Simulation summary

1. NiSb<sub>2</sub>(010) (Pnnm)/LaRu<sub>2</sub>(110) (Fd-3m): r²SCAN+rVV10 work per unit area to separate the interface into two free surfaces 2.79 J/m2, shortest nearest-neighbor distance across the interface 2.59 Å, CPD 0.873 eV
2. P-6m2 WN(0001) on P63/mmc Ta4AlC3(0001), fit 2: r²SCAN+rVV10 work per unit area to separate the interface into two free surfaces 6.19 J/m2, shortest nearest-neighbor distance across the interface 2.65 Å, CPD 0.385 eV
3. Pcca BiGaO3(001) on C2/m As2Te3(001): r²SCAN+rVV10 work per unit area to separate the interface into two free surfaces 0.339 J/m2, shortest nearest-neighbor distance across the interface 2.44 Å, interfacial dipole shift 0.0634 eV
4. NbP(103) (I4<sub>1</sub>md)/C(100) (Fd-3m): r²SCAN+rVV10 (remark: this method failed a lab check: work of separation) work per unit area to separate the interface into two free surfaces 2.80 J/m2